Calculated properties

## Ti(CH3C(CH2)CH3)F3 on Al-terminated Al3Ti(110)
rev-vdW-DF2 results
longest Ti-F bond length in the adsorbate: 2.05 Å